* SiH₂I₂ adsorbate on the Ni/Si-terminated NiSi(111) facet: rev-vdW-DF2 (remark: some starts fell apart, so it may be short-lived) nearest surface Si distance from adsorbate I 3.08 Å, length of the longest I-Si bond within the adsorbed species 2.50 Å, Si-H bond length of the adsorbed species 1.49 Å